Formula, Space group, Functional, Result
Ga₂AlNAs₂, P3m1, r²SCAN+D3(BJ), electronic density of states near the Fermi level (within about 0.2 eV) 0.045 states/eV per atom
Cu3Au-type SnPt₃, -, PBEsol, electronic density of states near the Fermi level (within about 0.2 eV) 0.295 states/eV per atom; mean Fermi velocity ⟨vF⟩ 3.118 10⁵ m/s